Calculations on the F_O-Fᵢ complex in monoclinic hafnium oxide (#14) (charge +1, spin 1/2, on the O site with 3 Hf at a mean 2.08 Å, about C1 symmetry, nucleus: Hf with 7 O at 2.04 to 2.24 Å, 4.24 Å from the atom with the most spin) with DD-PBE0 on HSE06 geometries (remark: a lower, rearranged state exists) yield a N↑ − N↓ in the atom's Voronoi cell of 0.006 electrons.

Calculations on the P_Si-Hᵢ complex in sinoite (disilicon dinitride oxide) (charge -1, spin 1/2, about C1 symmetry, nucleus: Si with 1 O at 1.64 Å and 3 N at 1.70 to 1.72 Å, 2.73 Å from the atom with the most spin) with PBEsol on HSE06 geometries (remark: this charge is never the stable one) yield a N↑ − N↓ in the atom's Voronoi cell of 0.011 electrons.

Calculations on the Si_N-Hᵢ complex in β-silicon nitride (#176) (charge -1, spin 1/2, on the N site with 3 Si at a mean 1.74 Å, about C1 symmetry, nucleus: Si with 4 N at 1.70 to 1.74 Å, 4.05 Å from the atom with the most spin) with r2SCAN on HSE06 geometries (remark: this charge is never the stable one) yield a N↑ − N↓ in the atom's Voronoi cell of 0.006 electrons.

Calculations on the C_Si-V_Si complex in diamond cubic silicon (#227) (charge -1, spin 1/2, about Cs symmetry, nucleus: Si with 4 Si at 2.36 Å, 3.8 Å from the atom with the most spin) with DD-PBE0 on HSE06 geometries yield a N↑ − N↓ in the atom's Voronoi cell of 0.037 electrons.

Calculations on the Cᵢ-Oᵢ complex in 4H-silicon carbide (4H polytype, charge +1, spin 1/2, about Cs symmetry, nucleus: Si with 4 C at 1.86 to 1.88 Å, 2.76 Å from the atom with the most spin, mean of 2 alike) with DD-PBE0 on HSE06 geometries yield a N↑ − N↓ in the atom's Voronoi cell of 0.038 electrons.

Calculations on the V_Si defect in alpha-quartz silica (#154) (charge -3, spin 1/2, about C1 symmetry, nucleus: Si with 4 O at 1.61 to 1.64 Å, 1.61 Å from the atom with the most spin) with DD-PBE0 on HSE06 geometries (remark: HSE06, which gave the structure, may spread the hole too far) yield a N↑ − N↓ in the atom's Voronoi cell of 0.001 electrons.

Calculations on the V_Ge-V_Ge complex in diamond-cubic germanium (#227) (at the measured lattice, charge -3, spin 1/2, about C1 symmetry, nucleus: Ge with 4 Ge at 2.46 to 2.52 Å, 5.63 Å from the atom with the most spin) with DD-PBE0 on HSE06 geometries (remark: probably depends on the cell's size; sensitive to the k-mesh) yield a N↑ − N↓ in the atom's Voronoi cell of 0.028 electrons.

Calculations on the V_O defect in monoclinic zirconia (charge -1, spin 1/2, on the O site with 4 Zr at a mean 2.21 Å, about C1 symmetry, nucleus: Zr with 7 O at 2.05 to 2.29 Å, 5.81 Å from the atom with the most spin) with HSE06 hybrid DFT yield a N↑ − N↓ in the atom's Voronoi cell of 0.012 electrons, a site-projected net spin of s character (PAW sphere) of 0.003 electrons and a d-orbital spin population in the atom's PAW sphere of 0.009 electrons.

With HSE06 hybrid DFT, we obtain for the Ru_In defect in bixbyite indium oxide (charge +2, spin 3/2, on the In site with 6 O at a mean 2.18 Å, about S6 symmetry, nucleus: Ru with 6 O at 1.96 to 1.97 Å, part of the defect and with the most spin) a N↑ − N↓ in the atom's Voronoi cell of 2.198 electrons, a site-projected net spin of s character (PAW sphere) of 0.011 electrons, a p-projected spin magnetization within the atom's PAW sphere of 0.008 electrons, a d-orbital spin population in the atom's PAW sphere of 2.153 electrons and a f-orbital spin population in the atom's PAW sphere of 0.001 electrons.

Calculations on the Cu_Ga defect in wurtzite gallium nitride (#186) (charge 0, spin 1, about Cs symmetry, nucleus: Cu with 4 N at 1.96 to 1.99 Å, part of the defect and with the most spin) with PBEsol on HSE06 geometries yield a N↑ − N↓ in the atom's Voronoi cell of 0.700 electrons.

Calculations on the V_O-Hᵢ complex in hafnon (hafnium silicate) (charge -2, spin 1/2, about C1 symmetry, nucleus: Si with 4 O at 1.58 to 1.64 Å, 3.23 Å from the atom with the most spin) with r2SCAN on HSE06 geometries yield a N↑ − N↓ in the atom's Voronoi cell of 0.005 electrons.

Calculations on the V_In defect in zinc blende indium phosphide (#216) (charge -1, spin 1, about C2v symmetry, nucleus: In with 4 P at 2.55 to 2.57 Å, 2.56 Å from the atom with the most spin, mean of 6 alike) with PBEsol on HSE06 geometries (remark: a lower, rearranged state exists; the ground state is unsure) yield a N↑ − N↓ in the atom's Voronoi cell of 0.008 electrons.

With DD-PBE0 on HSE06 geometries, we obtain for the C_O defect in rutile tin dioxide (charge -1, spin 1/2, about C2v symmetry, nucleus: Sn with 6 O at 1.99 to 2.08 Å, 4.72 Å from the atom with the most spin) a N↑ − N↓ in the atom's Voronoi cell of -0.001 electrons.

With DD-PBE0 on HSE06 geometries, we obtain for the V_Si defect in zinc blende Si₀.₅Ge₀.₅ (an ordered alloy, charge -3, spin 1/2, about C2v symmetry, nucleus: Ge with 4 Si at 2.41 to 2.43 Å, 4.18 Å from the atom with the most spin, mean of 2 alike) a N↑ − N↓ in the atom's Voronoi cell of 0.028 electrons.

Calculations on the Cu_Hf defect in ordered Hf₀.₅Zr₀.₅O₂ (#7) (polar orthorhombic phase, Hf and Zr in alternate (001) planes, charge 0, spin 3/2, about C1 symmetry, nucleus: Cu with 6 O at 1.96 to 2.17 Å, part of the defect and with the most spin) with HSE06 hybrid DFT (remark: a lower, rearranged state exists) yield a N↑ − N↓ in the atom's Voronoi cell of 1.027 electrons, a site-projected net spin of s character (PAW sphere) of -0.009 electrons, a p-projected spin magnetization within the atom's PAW sphere of -0.012 electrons and a d-orbital spin population in the atom's PAW sphere of 1.059 electrons.

Calculations on the F_O-N_O complex in wurtzite zinc oxide (#186) (charge +1, spin 1/2, about Cs symmetry, nucleus: F with 4 Zn at 2.15 to 2.24 Å, part of the defect, 3.21 Å from the atom with the most spin) with HSE06 hybrid DFT yield a N↑ − N↓ in the atom's Voronoi cell of -0.002 electrons and a p-projected spin magnetization within the atom's PAW sphere of -0.001 electrons.

With PBEsol on HSE06 geometries, we obtain for the V_P defect in zinc blende gallium phosphide (charge 0, spin 1/2, about Cs symmetry, nucleus: P with 4 Ga at 2.35 to 2.37 Å, 2.36 Å from the atom with the most spin, mean of 2 alike) (remark: this charge is never the stable one) a N↑ − N↓ in the atom's Voronoi cell of 0.033 electrons.

With HSE06 hybrid DFT, we obtain for the C_O-N_O complex in alpha-alumina (charge +1, spin 1, about C1 symmetry, nucleus: Al with 5 O at 1.86 to 1.99 Å and 1 C at 2.02 Å, 2.02 Å from the atom with the most spin) (remark: the ground state is unsure) a N↑ − N↓ in the atom's Voronoi cell of 0.077 electrons, a site-projected net spin of s character (PAW sphere) of 0.015 electrons, a p-projected spin magnetization within the atom's PAW sphere of 0.028 electrons and a d-orbital spin population in the atom's PAW sphere of 0.016 electrons.

With r2SCAN on HSE06 geometries, we obtain for the V_O defect in zircon (ZrSiO₄) (charge -1, spin 1/2, about Cs symmetry, nucleus: O with 1 Si at 1.63 Å and 2 Zr at 2.14 to 2.26 Å, 3.98 Å from the atom with the most spin, mean of 2 alike) a N↑ − N↓ in the atom's Voronoi cell of 0.015 electrons.

Calculations on the Cᵢ defect in cubic diamond (carbon) (charge +1, spin 1/2, about D2 symmetry, nucleus: C with 4 C at 1.41 to 1.58 Å, 1.41 Å from the atom with the most spin, mean of 4 alike) with r2SCAN on HSE06 geometries yield a N↑ − N↓ in the atom's Voronoi cell of 0.012 electrons.

Calculations on the F_O defect in rutile (titanium dioxide) (charge 0, spin 1/2, about Cs symmetry, nucleus: O with 3 Ti at 1.90 to 2.04 Å, 2.04 Å from the atom with the most spin) with r2SCAN on HSE06 geometries yield a N↑ − N↓ in the atom's Voronoi cell of 0.009 electrons.

With HSE06 hybrid DFT, we obtain for the Cr_Ga defect in IGZO (#10) (Ga and Zn ordered in rows, charge 0, spin 3/2, about Cs symmetry, nucleus: In with 6 O at 2.15 to 2.21 Å, 3.63 Å from the atom with the most spin, mean of 2 alike) a N↑ − N↓ in the atom's Voronoi cell of 0.002 electrons, a site-projected net spin of s character (PAW sphere) of 0.002 electrons and a p-projected spin magnetization within the atom's PAW sphere of 0.001 electrons.